r²SCAN+U predicts that cubic Y2O3 has a net spin moment of 0.0 μB per atom.